We ran r²SCAN+rVV10 on InAlSbAs in #160 and found that its modulus of rigidity (G) is 30 GPa and its E-modulus is 77 GPa.
When Sc2SiTe in #166 is calculated with GGA-PBEsol, the modulus of rigidity (G) is 41 GPa and the E-modulus is 103 GPa.
When ScSb3Te6 in #166 is calculated with r²SCAN+rVV10, the modulus of rigidity (G) is 19 GPa and the E-modulus is 47 GPa.
When Ni2Ga2Al in #164 is calculated with GGA-PBEsol, the modulus of rigidity (G) is 79 GPa and the E-modulus is 199 GPa.
When GdCuGe24Si32P5H in #1 is calculated with r²SCAN, the modulus of rigidity (G) is 55 GPa and the E-modulus is 134 GPa.
We ran r²SCAN on Na2SiS3 in #36 and found that its modulus of rigidity (G) is 13 GPa and its E-modulus is 34 GPa.
When CaGa2SiAs4 in #121 is calculated with r²SCAN, the modulus of rigidity (G) is 18 GPa and the E-modulus is 48 GPa.
When CsNa2BO3 in #59 is calculated with r²SCAN, the modulus of rigidity (G) is 8 GPa and the E-modulus is 21 GPa.
We ran r²SCAN+rVV10 on NaPb2BiS4 in #10 and found that its modulus of rigidity (G) is 33 GPa and its E-modulus is 83 GPa.
We ran GGA-PBEsol on Na2GeO3 in #144 and found that its modulus of rigidity (G) is 18 GPa and its E-modulus is 49 GPa.
When BaNbO3 in #194 is calculated with r²SCAN, the modulus of rigidity (G) is 75 GPa and the E-modulus is 193 GPa.
We ran r²SCAN on alpha-La and found that its modulus of rigidity (G) is 12 GPa and its E-modulus is 31 GPa. When it is measured, the shear modulus is 14.9 GPa (dhcp) and the Young's modulus is 37 GPa (hexagonal).
When Zn5Ni24MnO30 in #12 is calculated with r²SCAN+U, the modulus of rigidity (G) is 99 GPa and the E-modulus is 257 GPa.
We ran r²SCAN on La4Ga2O in #139 and found that its modulus of rigidity (G) is 25 GPa and its E-modulus is 66 GPa.
When Ta2Ru4SnGe in #141 is calculated with r²SCAN, the modulus of rigidity (G) is 98 GPa and the E-modulus is 260 GPa.
When NiPdF8 in #5 is calculated with r²SCAN+rVV10, the modulus of rigidity (G) is 28 GPa and the E-modulus is 72 GPa.
We ran r²SCAN on PtGaSn in #216 and found that its modulus of rigidity (G) is 28 GPa and its E-modulus is 78 GPa.
When Cd2GeAs4 in Pnma is calculated with r²SCAN, the modulus of rigidity (G) is 22 GPa and the E-modulus is 58 GPa.
We ran r²SCAN on LiAlSi2C3 in Cmc21 and found that its modulus of rigidity (G) is 165 GPa and its E-modulus is 381 GPa.
We ran r²SCAN on Sr23O22(O2)2 in #123 and found that its modulus of rigidity (G) is 51 GPa and its E-modulus is 128 GPa.
When CeNb2C3 in #164 is calculated with GGA-PBEsol, the modulus of rigidity (G) is 146 GPa and the E-modulus is 365 GPa.
When Cr2MnC2 in #62 is calculated with r²SCAN, the modulus of rigidity (G) is 169 GPa and the E-modulus is 399 GPa.
When Ti7Al3B20 in #191 is calculated with r²SCAN, the modulus of rigidity (G) is 170 GPa and the E-modulus is 412 GPa.
We ran r²SCAN+rVV10 on Nb2O2F3 in #15 and found that its modulus of rigidity (G) is 54 GPa and its E-modulus is 139 GPa.